First-principles data

| Formula | Case | Functional | Remark | Result |
|---|---|---|---|---|
| vitreous ZnSnO3 | reaction Zn-O + HCl → Zn-Cl + H-O of one molecule with one Zn-O bond, at one 1.93 Å bond picked as typical, with the attacked Zn bonded to 4 O, and the leaving O to 3 Zn and 1 Sn at angles of 110°, 119° and 126° to the bond, before the molecule comes | r2SCAN+rVV10 | a learned potential made the glass | Bader effective charge of the Zn being attacked 1.32 e; net Bader charge on the departing O -1.26 e |
| vitreous InGaZnO4 | reaction Zn-O + H2S → Zn-SH + H-O of one molecule with one Zn-O bond, at one 1.92 Å bond picked as typical, with the attacked Zn bonded to 4 O, and the leaving O to 1 Ga, 1 Zn and 1 In at angles of 110° and 113° to the bond, at the transition state | r2SCAN+rVV10 | a learned potential made the glass; other bonds change too | Bader effective charge of the Zn being attacked 1.19 e; net Bader charge on the departing O -1.26 e; QTAIM charge of the molecule's S atom -0.10 e; atoms-in-molecules (AIM) net charge of the transferred hydrogen 0.30 e |